First-principles data

formula & case & functional & intrinsic atomic orbital (IAO) charge of the Zn atom [e] & intrinsic atomic orbital charge on the triethanolamine ligand [e] & mean IAO charge of the aqua ligands [e] & partial charge on the most positive H atom from intrinsic atomic orbital analysis [e] \\
\hline
[Zn(C6H15NO3)(H2O)2]2+ in water & distorted octahedral, singlet, ligand bound by 3 alcohol OH and 1 amine N, protonated at coordinated alcohol O ×3; ligand, in any protonation state: triethanolamine & ωB97M-V/SMD//B3LYP-D4 with no outer waters & 1.55 & 0.30 & 0.08 & 0.440 \\